Computed values

1. Na2LiInI4 in Cmcm: r²SCAN+rVV10 distance to the convex hull 37 meV atom⁻¹, cohesive energy (E_coh) 2.71 eV/atom, theoretical density 4.10 g cm⁻³, energy of formation including the spin-orbit interaction -1.155 eV/atom